Relaxed structures from a DFT study of K on Hf's site in HfZrO4 (P21)

They can include metastable forms and reference structures, such as a clean host or a free molecule. Learned potentials proposed many of the starting structures, and made any amorphous part.

A periodic cell (Hf31KO128Zr32, charge +3, atomic moments summing to 1.7 μB), relaxed in r2SCAN:
192
Lattice="10.1016 -10.1551 -0.0009 -10.1016 -10.1551 0.0009 -10.097 0 -10.5312" pbc="T T T"
Hf -13.957 -15.272 -10.373
Hf -8.948 -15.226 -10.377
Hf -3.938 -10.12 -10.364
Hf -14.063 -5.108 -10.357
Hf -8.904 -5.084 -10.361
Hf -13.971 -10.241 -10.347
Hf -8.945 -10.147 -10.348
O -10.474 -1.18 -10.302
O -7.938 -6.905 -9.866
O -7.917 -17.12 -9.808
O -12.936 -11.982 -9.833
O -7.915 -11.962 -9.828
O -2.947 -11.901 -9.833
O -12.989 -6.883 -9.835
O -2.844 -6.885 -9.827
O -7.794 -2.114 -9.67
O -10.297 -13.944 -9.35
O -5.233 -13.953 -9.303
O -15.407 -8.888 -9.333
O -10.344 -8.88 -9.337
O -5.295 -8.877 -9.331
O -10.233 -3.799 -9.302
O -5.24 -3.849 -9.335
O -10.317 -6.34 -9.166
O -5.232 -16.473 -9.119
O -10.262 -16.44 -9.144
O -15.301 -11.462 -9.139
O -10.279 -11.417 -9.094
O -5.303 -11.41 -9.127
O -0.33 -8.78 -9.144
O -5.237 -6.367 -9.134
O -0.052 -11.385 -8.99
O -2.699 -14.308 -8.881
O -13.001 -14.543 -8.621
O -7.95 -14.523 -8.626
O -13.031 -9.483 -8.607
O -2.959 -9.465 -8.593
O -7.973 -9.442 -8.608
O -7.958 -4.556 -8.556
O -7.872 -19.525 -8.187
Zr -13.946 -12.74 -8.055
Zr -8.921 -12.691 -8.067
Zr -3.889 -12.618 -8.079
Zr -13.95 -7.639 -8.065
Zr -8.934 -7.6 -8.078
Zr -3.873 -7.618 -8.063
Zr -8.985 -17.726 -8.021
Zr -8.727 -2.648 -7.991
Zr -11.292 -15.226 -7.763
Zr -6.262 -15.2 -7.712
Zr -16.199 -10.197 -7.714
Zr -11.293 -10.152 -7.724
Zr -6.272 -10.12 -7.725
Zr -1.203 -10.011 -7.686
Zr -11.243 -5.058 -7.734
Zr -6.199 -5.124 -7.713
O -2.125 -11.929 -7.256
O -12.253 -12.007 -7.18
O -7.205 -6.956 -7.183
O -12.286 -6.855 -7.217
O -2.165 -6.906 -7.177
O -7.251 -16.972 -7.137
O -7.243 -11.964 -7.14
O -7.109 -1.833 -7.127
O -9.928 -13.972 -6.702
O -4.847 -13.957 -6.698
O -14.966 -8.874 -6.651
O -9.929 -8.892 -6.687
O -4.894 -8.887 -6.661
O 0.188 -8.841 -6.555
O -9.913 -3.836 -6.648
O -4.862 -3.818 -6.645
O -9.934 -16.486 -6.486
O -4.859 -16.488 -6.485
O -4.836 -11.411 -6.517
O 0.216 -11.41 -6.498
O -4.865 -6.357 -6.455
O -9.914 -6.346 -6.491
O -14.889 -11.434 -6.436
O -9.926 -11.441 -6.35
O -2.234 -14.452 -6.062
O -7.266 -14.423 -5.986
O -12.338 -9.376 -6.002
O -2.21 -9.353 -5.966
O 2.834 -9.413 -5.996
O -7.269 -4.305 -5.972
O -2.223 -4.323 -5.984
O -7.282 -9.42 -5.922
Hf -6.156 -12.71 -5.496
Hf -1.143 -12.685 -5.477
Hf -11.29 -7.604 -5.458
Hf -6.207 -17.725 -5.442
Hf -11.309 -12.738 -5.439
Hf -6.25 -7.632 -5.42
Hf -1.169 -7.583 -5.417
Hf -6.208 -2.539 -5.391
Hf -8.908 -15.267 -5.166
Hf -3.851 -15.244 -5.122
Hf -3.852 -10.154 -5.128
Hf 1.102 -10.161 -5.074
Hf -13.984 -10.128 -5.093
Hf -8.977 -10.123 -5.063
Hf -8.936 -5.075 -5.095
Hf -3.904 -5.067 -5.106
O -2.862 -17.033 -4.584
O -2.783 -11.934 -4.603
O -7.92 -6.859 -4.556
O 2.203 -6.875 -4.572
O -2.864 -6.847 -4.552
O 2.221 -11.921 -4.546
O -2.741 -1.695 -4.468
O -7.648 -11.771 -4.363
O -5.243 -14.003 -4.092
O -0.197 -13.94 -4.073
O -10.365 -8.895 -4.128
O -5.263 -8.941 -4.067
O 4.808 -8.901 -4.096
O -0.151 -3.829 -4.122
O -5.102 -11.528 -3.985
O -0.241 -8.879 -4.023
O -5.227 -3.806 -4.034
O -5.229 -16.522 -3.883
O -0.216 -16.486 -3.881
O -0.172 -11.403 -3.869
O 4.907 -11.431 -3.852
O -5.253 -6.361 -3.866
O -0.168 -6.352 -3.905
O -10.126 -11.423 -3.627
O -2.933 -19.557 -3.354
O -7.912 -14.547 -3.411
O -2.869 -14.535 -3.388
O 2.152 -14.506 -3.351
O -2.917 -9.447 -3.363
O 2.151 -9.437 -3.382
O -2.855 -4.318 -3.397
O -8.011 -9.364 -3.294
Zr -6.425 -10.506 -2.877
Zr -3.852 -7.619 -2.875
Zr -3.876 -17.745 -2.779
Zr -8.873 -12.868 -2.818
Zr -3.794 -12.731 -2.802
Zr 1.176 -12.675 -2.805
Zr -8.983 -7.568 -2.796
Zr 1.184 -7.616 -2.798
Zr -3.841 -2.519 -2.777
Zr -1.181 -5.108 -2.56
Zr -6.195 -15.269 -2.488
Zr -1.186 -15.226 -2.453
Zr 3.849 -10.163 -2.481
Zr -11.416 -10.134 -2.488
Zr -1.196 -10.121 -2.46
Zr -6.262 -5.06 -2.475
O -2.132 -6.983 -1.996
O -2.211 -17.002 -1.912
O -2.141 -11.973 -1.932
O 2.893 -12.007 -1.916
O 2.884 -6.914 -1.943
O -7.279 -6.849 -1.856
O -2.076 -1.879 -1.803
O -7.45 -11.888 -1.73
O -10.101 -8.867 -1.55
O -4.865 -14.004 -1.432
O 0.203 -13.964 -1.394
O 0.163 -8.863 -1.386
O 5.178 -8.881 -1.429
O -4.853 -3.804 -1.386
O 0.067 -3.678 -1.393
O -4.895 -11.47 -1.301
O -4.84 -8.938 -1.291
O -4.882 -16.514 -1.206
O 0.169 -16.507 -1.188
O 0.189 -11.403 -1.198
O 5.243 -11.419 -1.209
O -6.284 -9.235 -1.178
O -4.847 -6.344 -1.24
O 0.19 -6.287 -1.237
O -2.296 -4.598 -0.845
O 2.815 -4.342 -0.779
O -2.218 -14.453 -0.722
O 2.887 -14.528 -0.668
O -2.274 -9.392 -0.722
O 2.817 -9.429 -0.723
O 7.794 -9.371 -0.732
Hf -1.17 -17.841 -0.156
Hf -6.194 -12.76 -0.173
Hf -1.154 -12.691 -0.175
Hf 3.866 -12.686 -0.163
Hf -1.191 -7.594 -0.189
Hf 3.846 -7.632 -0.181
Hf -6.193 -7.428 -0.111
K -8.434 -9.966 -0.036
Hf -1.539 -2.969 -0.012

A periodic cell (Hf31KO128Zr32, charge -2, atomic moments summing to 0.9 μB), relaxed in r2SCAN:
192
Lattice="10.1016 -10.1551 -0.0009 -10.1016 -10.1551 0.0009 -10.097 0 -10.5312" pbc="T T T"
K -18.894 -10.144 -10.481
Hf -13.966 -15.251 -10.363
Hf -8.939 -15.199 -10.357
Hf -14 -10.156 -10.365
Hf -3.875 -10.171 -10.363
Hf -8.925 -10.145 -10.364
Hf -8.912 -5.079 -10.355
Hf -13.954 -5.039 -10.353
O -7.912 -6.931 -9.857
O -7.877 -16.985 -9.83
O -7.911 -11.951 -9.838
O -2.883 -11.984 -9.847
O -12.958 -11.948 -9.834
O -12.946 -6.854 -9.835
O -2.843 -6.883 -9.83
O -7.864 -2.22 -9.771
O -10.298 -13.921 -9.326
O -5.244 -13.947 -9.338
O -10.296 -8.882 -9.34
O -5.255 -8.885 -9.339
O -15.268 -8.816 -9.328
O -10.315 -3.854 -9.339
O -5.236 -3.822 -9.33
O -15.351 -11.406 -9.153
O -0.367 -8.751 -9.152
O -5.212 -16.458 -9.11
O -10.256 -16.427 -9.142
O -0.284 -11.527 -9.079
O -10.288 -11.405 -9.138
O -5.257 -11.42 -9.127
O -10.291 -6.365 -9.137
O -5.226 -6.359 -9.128
O -12.99 -14.522 -8.609
O -7.938 -14.49 -8.608
O -2.891 -14.524 -8.599
O -7.95 -9.463 -8.599
O -2.947 -9.507 -8.58
O -12.979 -9.447 -8.616
O -7.8 -19.407 -8.459
O -8.007 -4.554 -8.532
Zr -8.931 -17.766 -8.068
Zr -13.98 -12.681 -8.071
Zr -8.921 -12.666 -8.067
Zr -3.86 -12.669 -8.07
Zr -13.958 -7.599 -8.058
Zr -8.911 -7.596 -8.077
Zr -3.845 -7.63 -8.074
Zr -8.93 -2.546 -8.103
Zr -1.133 -10.137 -7.776
Zr -11.281 -15.216 -7.736
Zr -6.247 -15.208 -7.714
Zr -16.335 -10.125 -7.721
Zr -11.283 -10.136 -7.743
Zr -6.228 -10.138 -7.736
Zr -11.269 -5.067 -7.744
Zr -6.236 -5.092 -7.735
O -12.255 -11.99 -7.202
O -7.21 -11.977 -7.184
O -2.191 -11.991 -7.159
O -7.179 -6.956 -7.197
O -12.235 -6.916 -7.201
O -2.157 -6.896 -7.187
O -7.22 -1.8 -7.173
O -7.222 -16.991 -7.138
O -4.872 -13.952 -6.668
O -9.921 -13.949 -6.666
O -14.956 -8.867 -6.655
O -9.917 -8.878 -6.698
O -4.867 -8.879 -6.671
O -9.925 -3.808 -6.661
O -4.872 -3.803 -6.676
O 0.229 -8.875 -6.607
O -9.918 -16.481 -6.457
O -4.84 -16.489 -6.465
O -14.932 -11.427 -6.467
O -9.894 -11.411 -6.489
O -4.858 -11.412 -6.474
O 0.19 -11.406 -6.463
O -9.89 -6.342 -6.47
O -4.849 -6.343 -6.462
O -7.263 -14.462 -5.953
O -2.196 -14.501 -5.968
O -12.302 -9.416 -5.972
O -2.189 -9.391 -5.978
O -7.249 -4.337 -5.961
O -2.207 -4.329 -5.963
O -7.243 -9.416 -5.946
O 2.895 -9.426 -5.883
Hf -1.166 -12.682 -5.455
Hf -6.232 -2.524 -5.455
Hf -6.226 -17.763 -5.431
Hf -11.282 -12.678 -5.449
Hf -6.221 -12.688 -5.442
Hf -11.268 -7.612 -5.446
Hf -6.22 -7.612 -5.44
Hf -1.156 -7.613 -5.445
Hf -8.93 -15.225 -5.084
Hf -3.867 -15.232 -5.1
Hf -3.842 -10.155 -5.131
Hf -13.985 -10.144 -5.093
Hf -8.934 -10.147 -5.112
Hf 1.178 -10.146 -5.098
Hf -8.934 -5.063 -5.103
Hf -3.883 -5.061 -5.103
O -2.844 -17.035 -4.574
O 2.194 -11.966 -4.564
O -2.829 -11.942 -4.559
O -7.894 -6.865 -4.577
O -2.849 -6.875 -4.57
O 2.199 -6.868 -4.552
O -2.859 -1.798 -4.574
O -7.877 -11.919 -4.542
O -5.244 -13.966 -4.074
O -0.198 -13.948 -4.066
O -10.27 -8.872 -4.131
O -5.235 -8.896 -4.088
O 4.852 -8.875 -4.053
O -5.265 -3.809 -4.079
O -0.206 -3.792 -4.06
O -0.209 -8.873 -4.047
O -5.221 -16.505 -3.866
O -0.193 -16.485 -3.87
O -5.197 -11.453 -3.905
O -10.309 -11.407 -3.944
O -0.18 -11.409 -3.864
O 4.855 -11.415 -3.873
O -5.232 -6.348 -3.862
O -0.185 -6.336 -3.86
O -2.899 -19.591 -3.356
O -2.884 -14.526 -3.351
O -2.899 -9.441 -3.351
O -7.951 -14.53 -3.337
O 2.143 -14.531 -3.338
O -7.963 -9.455 -3.284
O 2.13 -9.458 -3.317
O -2.903 -4.383 -3.342
Zr -3.857 -17.762 -2.79
Zr -8.963 -12.66 -2.794
Zr -3.847 -12.699 -2.799
Zr 1.175 -12.675 -2.804
Zr -8.938 -7.579 -2.802
Zr -3.847 -7.588 -2.829
Zr 1.175 -7.607 -2.79
Zr -3.891 -2.528 -2.802
Zr -6.213 -10.211 -2.579
Zr -6.241 -15.241 -2.48
Zr -1.184 -15.218 -2.453
Zr -11.286 -10.161 -2.482
Zr -1.182 -10.14 -2.471
Zr 3.86 -10.141 -2.472
Zr -6.247 -5.063 -2.473
Zr -1.179 -5.061 -2.457
O -2.192 -17.004 -1.906
O -7.221 -11.982 -1.911
O -2.14 -11.989 -1.933
O 2.88 -11.992 -1.928
O -7.207 -6.896 -1.904
O -2.153 -6.913 -1.931
O 2.904 -6.944 -1.944
O -2.268 -1.813 -1.899
O -10.097 -8.751 -1.566
O -4.857 -13.986 -1.419
O 0.178 -13.938 -1.395
O -10.044 -11.531 -1.395
O -4.825 -8.901 -1.419
O 0.171 -8.883 -1.397
O 5.228 -8.886 -1.408
O -4.879 -3.798 -1.407
O 0.208 -3.847 -1.39
O -4.814 -11.436 -1.253
O -4.858 -16.51 -1.199
O 0.207 -16.461 -1.197
O 0.193 -11.405 -1.202
O 5.205 -11.413 -1.199
O 0.195 -6.357 -1.195
O -4.829 -6.319 -1.201
O -2.207 -14.467 -0.694
O 2.854 -14.49 -0.702
O -6.759 -9.378 -0.742
O -2.219 -9.412 -0.706
O 2.85 -9.425 -0.698
O 7.877 -9.417 -0.688
O 2.899 -4.435 -0.699
O -2.194 -4.336 -0.709
Hf -1.149 -17.801 -0.163
Hf -6.213 -12.738 -0.196
Hf -1.178 -12.673 -0.169
Hf 3.868 -12.688 -0.168
Hf -1.177 -7.612 -0.163
Hf 3.881 -7.622 -0.178
Hf -1.149 -2.511 -0.171
Hf -6.179 -7.49 -0.117

A periodic cell (Hf31KO128Zr32, atomic moments summing to 0.9 μB), relaxed in r2SCAN:
192
Lattice="10.1016 -10.1551 -0.0009 -10.1016 -10.1551 0.0009 -10.097 0 -10.5312" pbc="T T T"
Hf -13.925 -15.293 -10.362
Hf -8.938 -15.187 -10.353
Hf -3.881 -10.16 -10.37
Hf -8.929 -10.138 -10.358
Hf -13.942 -5.022 -10.36
Hf -8.917 -5.042 -10.377
Hf -13.998 -10.205 -10.336
O -7.877 -16.977 -9.818
O -12.976 -11.97 -9.837
O -2.862 -11.963 -9.841
O -7.905 -11.934 -9.82
O -7.894 -6.868 -9.828
O -2.826 -6.895 -9.82
O -12.948 -6.849 -9.828
O -7.931 -2.503 -9.812
O -10.29 -13.916 -9.319
O -5.238 -13.939 -9.341
O -10.317 -8.875 -9.339
O -5.256 -8.885 -9.338
O -15.315 -8.827 -9.338
O -10.335 -3.842 -9.31
O -5.198 -3.85 -9.329
O -15.407 -11.441 -9.194
O -0.326 -8.769 -9.174
O -10.245 -16.428 -9.135
O -5.211 -16.444 -9.111
O -0.202 -11.49 -9.099
O -10.295 -11.403 -9.131
O -5.256 -11.416 -9.131
O -5.203 -6.369 -9.112
O -10.266 -6.345 -9.138
O -12.976 -14.529 -8.6
O -7.929 -14.474 -8.609
O -2.902 -14.522 -8.602
O -13.009 -9.477 -8.615
O -2.937 -9.503 -8.587
O -7.952 -9.44 -8.601
O -7.931 -4.379 -8.596
O -7.798 -19.424 -8.49
Zr -8.927 -17.774 -8.067
Zr -13.966 -12.693 -8.067
Zr -8.919 -12.661 -8.063
Zr -3.849 -12.66 -8.081
Zr -13.964 -7.605 -8.059
Zr -8.912 -7.594 -8.076
Zr -3.832 -7.644 -8.066
Zr -8.996 -2.521 -8.012
Zr -1.123 -10.127 -7.792
Zr -11.29 -5.072 -7.751
Zr -11.267 -15.218 -7.73
Zr -6.252 -15.202 -7.707
Zr -16.333 -10.115 -7.708
Zr -11.29 -10.133 -7.736
Zr -6.23 -10.133 -7.742
Zr -6.168 -5.097 -7.718
O -12.246 -11.997 -7.21
O -2.161 -12 -7.178
O -12.243 -6.928 -7.214
O -7.201 -6.895 -7.189
O -2.154 -6.889 -7.176
O -7.239 -1.782 -7.201
O -7.218 -16.984 -7.136
O -7.226 -11.954 -7.135
O -9.916 -13.948 -6.659
O -4.87 -13.946 -6.67
O -9.92 -8.874 -6.692
O -4.879 -8.875 -6.671
O -9.924 -3.813 -6.662
O -4.858 -3.808 -6.674
O -14.952 -8.864 -6.65
O 0.23 -8.874 -6.608
O -9.911 -16.485 -6.453
O -4.839 -16.488 -6.471
O -14.934 -11.434 -6.481
O -9.882 -11.41 -6.474
O -4.836 -11.405 -6.503
O -9.896 -6.337 -6.473
O -4.849 -6.339 -6.453
O 0.183 -11.401 -6.448
O -2.195 -14.503 -5.968
O -7.276 -14.433 -5.953
O -12.304 -9.421 -5.979
O -2.186 -9.374 -5.994
O -7.258 -4.321 -5.994
O -2.203 -4.329 -5.954
O -7.263 -9.383 -5.949
O 2.892 -9.413 -5.892
Hf -11.289 -12.68 -5.454
Hf -6.175 -12.707 -5.478
Hf -6.24 -2.519 -5.458
Hf -6.218 -17.76 -5.424
Hf -1.169 -12.685 -5.441
Hf -11.28 -7.599 -5.448
Hf -6.227 -7.611 -5.43
Hf -1.149 -7.609 -5.445
Hf -8.931 -15.234 -5.082
Hf -3.861 -15.248 -5.098
Hf -13.985 -10.148 -5.088
Hf -8.975 -10.094 -5.122
Hf -3.827 -10.138 -5.147
Hf 1.181 -10.136 -5.086
Hf -8.928 -5.062 -5.101
Hf -3.879 -5.054 -5.094
O -2.846 -17.04 -4.572
O 2.195 -11.959 -4.57
O -2.788 -11.914 -4.554
O -2.858 -6.878 -4.558
O -7.892 -6.847 -4.564
O -2.856 -1.8 -4.574
O 2.21 -6.848 -4.538
O -7.687 -11.738 -4.359
O -5.239 -13.99 -4.074
O -0.186 -13.939 -4.065
O -10.307 -8.856 -4.125
O -5.255 -8.926 -4.082
O 4.848 -8.886 -4.05
O -5.269 -3.808 -4.089
O -0.209 -3.788 -4.053
O -5.114 -11.512 -3.986
O -0.212 -8.869 -4.045
O -5.208 -16.526 -3.866
O -0.198 -16.467 -3.872
O -10.271 -11.408 -3.949
O -0.169 -11.398 -3.852
O 4.852 -11.417 -3.875
O -5.237 -6.359 -3.861
O -0.185 -6.332 -3.857
O -2.903 -19.603 -3.355
O -2.869 -14.526 -3.354
O -2.903 -9.422 -3.36
O -7.945 -14.49 -3.346
O 2.149 -14.519 -3.344
O 2.127 -9.455 -3.315
O -8.024 -9.388 -3.286
O -2.911 -4.385 -3.337
Zr -6.414 -10.49 -2.857
Zr -3.844 -7.596 -2.87
Zr -3.85 -17.777 -2.78
Zr -9.019 -12.683 -2.787
Zr -3.794 -12.715 -2.806
Zr 1.18 -12.666 -2.801
Zr 1.171 -7.611 -2.785
Zr -8.948 -7.534 -2.793
Zr -3.89 -2.52 -2.798
Zr -6.245 -15.273 -2.505
Zr -11.283 -10.149 -2.469
Zr -1.182 -10.133 -2.473
Zr 3.861 -10.137 -2.468
Zr -6.249 -5.054 -2.471
Zr -1.199 -5.071 -2.456
Zr -1.174 -15.212 -2.445
O -2.191 -16.993 -1.901
O -2.126 -11.979 -1.923
O 2.88 -11.983 -1.921
O 2.901 -6.96 -1.946
O -7.231 -6.855 -1.863
O -2.168 -6.906 -1.933
O -2.251 -1.817 -1.904
O -7.307 -11.998 -1.768
O -10.067 -8.751 -1.549
O -4.844 -14.003 -1.429
O 0.187 -13.924 -1.384
O -10.026 -11.511 -1.373
O 0.143 -8.876 -1.392
O 5.224 -8.89 -1.401
O -4.876 -3.796 -1.41
O 0.204 -3.842 -1.383
O -4.834 -11.465 -1.315
O -4.902 -8.942 -1.312
O -4.855 -16.521 -1.194
O 0.201 -16.447 -1.189
O 0.194 -11.393 -1.193
O 5.211 -11.413 -1.201
O -4.82 -6.321 -1.206
O 0.194 -6.346 -1.191
O -6.337 -9.269 -1.104
O -2.2 -14.455 -0.694
O 2.862 -14.486 -0.693
O -2.297 -9.375 -0.734
O 2.834 -9.406 -0.695
O 7.878 -9.408 -0.699
O 2.935 -4.493 -0.726
O -2.185 -4.326 -0.705
Hf -1.127 -17.811 -0.159
Hf -6.105 -12.816 -0.231
Hf -1.159 -12.672 -0.163
Hf 3.871 -12.682 -0.165
Hf -1.188 -7.601 -0.167
Hf 3.877 -7.612 -0.171
Hf -1.141 -2.493 -0.159
K -8.566 -10.137 -0.07
Hf -6.17 -7.405 -0.082

A periodic cell (Hf31KO128Zr32, charge +2, atomic moments summing to 0.9 μB), relaxed in r2SCAN:
192
Lattice="10.1016 -10.1551 -0.0009 -10.1016 -10.1551 0.0009 -10.097 0 -10.5312" pbc="T T T"
K -18.658 -10.112 -10.502
Hf -13.91 -15.328 -10.375
Hf -8.947 -15.198 -10.355
Hf -3.899 -10.158 -10.382
Hf -8.947 -10.138 -10.361
Hf -8.961 -5.057 -10.439
Hf -13.958 -5.017 -10.369
Hf -14.01 -10.211 -10.348
O -7.914 -17.069 -9.801
O -12.989 -11.971 -9.85
O -2.865 -11.952 -9.841
O -7.911 -11.924 -9.814
O -12.968 -6.859 -9.83
O -2.822 -6.91 -9.819
O -7.873 -6.782 -9.798
O -7.842 -2.878 -9.609
O -5.266 -8.888 -9.352
O -10.295 -13.916 -9.321
O -5.25 -13.937 -9.341
O -15.398 -8.858 -9.319
O -10.338 -8.868 -9.339
O -5.184 -3.878 -9.346
O -10.307 -3.83 -9.295
O -15.429 -11.472 -9.221
O -10.268 -6.332 -9.153
O -10.262 -16.416 -9.122
O -5.228 -16.447 -9.123
O -0.182 -11.468 -9.084
O -10.308 -11.4 -9.13
O -5.264 -11.415 -9.137
O -0.314 -8.758 -9.15
O -5.192 -6.385 -9.105
O -7.827 -4.102 -8.761
O -12.978 -14.532 -8.605
O -7.944 -14.495 -8.612
O -2.911 -14.519 -8.611
O -13.057 -9.488 -8.614
O -2.949 -9.502 -8.594
O -7.954 -9.406 -8.622
O -7.881 -19.51 -8.22
Zr -13.944 -12.72 -8.085
Zr -8.931 -12.66 -8.064
Zr -3.862 -12.653 -8.082
Zr -3.829 -7.657 -8.062
Zr -13.975 -7.598 -8.067
Zr -8.925 -7.591 -8.075
Zr -8.986 -17.708 -8.005
Zr -9.073 -2.454 -7.906
Zr -1.161 -10.107 -7.783
Zr -11.31 -5.073 -7.763
Zr -11.277 -15.198 -7.72
Zr -6.256 -15.187 -7.716
Zr -16.216 -10.171 -7.716
Zr -11.305 -10.128 -7.737
Zr -6.248 -10.133 -7.75
Zr -6.109 -5.115 -7.706
O -12.255 -12 -7.214
O -2.167 -12.004 -7.184
O -12.26 -6.928 -7.222
O -2.163 -6.874 -7.171
O -7.228 -6.84 -7.188
O -7.253 -1.775 -7.207
O -7.228 -16.982 -7.141
O -7.245 -11.945 -7.124
O -4.875 -13.937 -6.67
O -9.936 -8.867 -6.692
O -4.909 -8.866 -6.675
O -9.943 -3.811 -6.658
O -4.855 -3.808 -6.674
O -9.921 -13.936 -6.649
O -14.96 -8.861 -6.64
O 0.181 -8.854 -6.573
O -9.919 -16.47 -6.451
O -4.847 -16.476 -6.481
O -14.952 -11.433 -6.491
O -9.897 -11.401 -6.472
O -4.852 -11.397 -6.506
O -9.913 -6.329 -6.481
O -4.86 -6.33 -6.458
O 0.127 -11.386 -6.419
O -7.294 -4.309 -6.064
O -2.206 -14.504 -5.977
O -7.279 -14.43 -5.96
O -12.314 -9.42 -5.983
O -7.29 -9.367 -5.963
O -2.226 -9.354 -5.997
O 2.821 -9.391 -5.993
O -2.21 -4.321 -5.949
Hf -6.183 -12.706 -5.478
Hf -6.268 -2.528 -5.461
Hf -6.206 -17.707 -5.432
Hf -11.295 -12.669 -5.444
Hf -1.218 -12.704 -5.423
Hf -11.288 -7.597 -5.449
Hf -6.253 -7.61 -5.428
Hf -1.183 -7.591 -5.436
Hf -8.937 -15.208 -5.075
Hf -3.865 -15.244 -5.098
Hf -13.983 -10.147 -5.075
Hf -8.989 -10.086 -5.118
Hf -3.865 -10.124 -5.146
Hf 1.087 -10.135 -5.054
Hf -8.937 -5.068 -5.098
Hf -3.886 -5.047 -5.085
O -2.857 -17.042 -4.577
O -2.814 -11.902 -4.56
O 2.176 -11.933 -4.584
O -2.882 -6.865 -4.551
O -7.907 -6.839 -4.562
O -2.869 -1.795 -4.577
O 2.215 -6.821 -4.539
O -7.69 -11.735 -4.317
O -5.245 -13.994 -4.079
O -0.196 -13.939 -4.064
O -10.326 -8.854 -4.117
O -5.29 -8.926 -4.074
O 4.8 -8.897 -4.087
O -5.287 -3.807 -4.098
O -5.136 -11.51 -3.985
O -0.259 -8.864 -4.026
O -0.225 -3.776 -4.043
O -5.211 -16.535 -3.879
O -0.205 -16.465 -3.873
O -10.276 -11.402 -3.933
O 4.834 -11.418 -3.881
O -5.258 -6.357 -3.867
O -0.192 -6.324 -3.865
O -0.19 -11.392 -3.846
O -7.952 -14.458 -3.356
O -2.864 -14.516 -3.37
O 2.155 -14.497 -3.37
O -2.937 -9.424 -3.353
O 2.134 -9.433 -3.389
O -2.924 -19.607 -3.349
O -8.033 -9.381 -3.293
O -2.931 -4.375 -3.334
Zr -3.869 -7.593 -2.865
Zr -3.848 -17.779 -2.78
Zr -9.032 -12.668 -2.773
Zr -3.796 -12.709 -2.827
Zr 1.168 -12.667 -2.802
Zr -6.441 -10.499 -2.848
Zr 1.156 -7.609 -2.799
Zr -8.961 -7.538 -2.788
Zr -3.902 -2.51 -2.799
Zr -6.268 -15.288 -2.531
Zr -11.287 -10.148 -2.451
Zr -1.216 -10.129 -2.461
Zr 3.85 -10.137 -2.474
Zr -1.224 -5.065 -2.468
Zr -6.255 -5.047 -2.476
Zr -1.178 -15.212 -2.445
O -2.204 -16.993 -1.898
O -2.135 -11.982 -1.926
O 2.862 -11.976 -1.922
O 2.876 -6.959 -1.947
O -2.18 -6.906 -1.939
O -7.247 -6.841 -1.859
O -2.248 -1.821 -1.904
O -7.354 -11.973 -1.657
O -10.055 -8.763 -1.529
O -4.833 -14.018 -1.45
O 0.189 -13.929 -1.383
O 0.13 -8.875 -1.397
O 5.206 -8.891 -1.418
O -4.885 -3.789 -1.411
O 0.19 -3.838 -1.388
O -10.026 -11.495 -1.332
O -4.835 -11.467 -1.335
O -4.929 -8.929 -1.291
O -4.873 -16.529 -1.198
O 0.186 -16.453 -1.185
O 0.18 -11.394 -1.195
O 5.197 -11.409 -1.208
O -4.825 -6.313 -1.22
O 0.179 -6.347 -1.207
O -6.365 -9.27 -1.101
O 2.925 -4.501 -0.773
O -2.2 -14.46 -0.696
O 2.854 -14.497 -0.688
O -2.315 -9.373 -0.729
O 2.802 -9.39 -0.721
O 7.871 -9.402 -0.699
O -2.185 -4.33 -0.699
Hf -6.051 -12.865 -0.289
Hf -1.124 -17.819 -0.154
Hf -1.161 -12.676 -0.167
Hf 3.858 -12.68 -0.165
Hf -1.208 -7.602 -0.174
Hf 3.859 -7.61 -0.174
Hf -1.157 -2.493 -0.151
Hf -6.185 -7.395 -0.101

A periodic cell (Hf15KO64Zr16, charge +3, net moment 2 μB), relaxed in HSE06 with forces of up to 0.21 eV/Å left:
96
Lattice="-0.0046 0 10.5321 10.0993 0 5.2652 -0.0023 10.1551 5.266" pbc="T T T"
O 2.194 0.779 2.384
Zr 1.087 2.596 2.519
O 2.824 3.328 3.367
O 5.189 1.267 3.85
O 0.087 6.501 3.833
O 0.137 1.347 3.96
O 0.159 3.909 4.012
O 2.784 0.737 4.495
Hf 3.833 2.555 5.08
Hf 6.239 0.016 5.412
Hf 1.201 5.093 5.418
Hf 1.058 0.046 5.469
O 7.242 3.284 5.939
O 2.146 3.284 5.952
O 2.317 8.117 6.159
O 4.782 1.204 6.421
O 4.892 6.316 6.457
O 4.853 3.777 6.635
O 9.753 1.385 6.663
O 7.28 5.84 7.068
O 7.146 0.738 7.17
O 2.083 0.822 7.159
O 2.171 5.664 7.217
Zr 6.263 2.544 7.624
Zr 1.11 2.592 7.705
Zr 6.314 7.597 7.71
Zr 1.371 7.509 7.786
Zr 8.936 5.071 7.935
Zr 3.895 5.043 8.037
Zr 8.854 0.19 8.147
Zr 3.981 10.093 8.075
O 7.946 3.207 8.511
O 2.796 3.312 8.673
O 2.94 8.323 8.723
O 8.032 8.289 8.688
O 0.013 1.278 8.952
O 0.19 6.298 9.115
O 5.281 6.333 9.11
O 5.204 1.228 9.202
O 3.807 0.909 9.312
O 0.138 3.783 9.285
O 5.238 3.805 9.271
O 5.321 8.869 9.286
O 0.188 8.898 9.39
O 7.82 5.56 9.658
O 7.774 0.846 9.798
O 2.885 5.82 9.81
Hf 8.866 2.629 10.35
Hf 3.971 7.559 10.331
Hf 3.894 2.703 10.412
K 1.673 0.226 10.498
Hf 8.591 7.186 10.481
Hf 1.177 5.017 10.609
Hf 6.157 5.019 10.699
O 9.745 9.028 10.86
O 2.146 3.147 11.236
O 7.171 3.28 11.258
O 7.259 8.426 11.276
O 2.445 8.563 11.428
O 4.738 1.234 11.715
O 9.763 1.28 11.694
O 9.987 6.382 11.745
O 4.892 6.296 11.775
O 4.968 8.772 11.844
O 4.846 3.802 11.943
O 9.864 3.842 11.889
O 10.043 8.963 12.115
O 7.432 6.002 12.165
O 7.11 0.727 12.437
O 2.193 5.771 12.36
Zr 1.232 7.453 12.929
Zr 3.628 9.806 12.89
Zr 6.217 2.538 13.032
Zr 6.294 7.629 13.033
Zr 8.776 0.043 13.254
Zr 8.929 5.081 13.32
Zr 3.862 5.059 13.354
O 7.839 3.374 13.864
O 7.945 8.441 13.866
O 2.628 8.434 14.047
O 5.243 6.306 14.357
O 5.197 8.841 14.506
O 5.194 3.798 14.571
O 7.827 5.934 14.941
O 7.813 0.803 15.007
O 2.821 5.857 15.019
Hf 8.947 2.443 15.62
Hf 3.885 7.575 15.636
Hf 8.919 7.609 15.57
Hf 6.226 5.063 15.906
Hf 6.172 10.104 15.958
O 7.35 8.442 16.557
O 9.953 6.36 16.913
O 9.938 3.866 17.142
O 4.927 8.838 17.194
O 10.059 8.905 17.396
